Simulation summary

Ta5Ru in Cmmm, +4.5% uniaxial strain along [100] by PET-OMat-S (machine-learned potential) (remark: without LO-TO splitting) → maximum zone-center phonon frequency (no LO-TO splitting) 191 cm⁻¹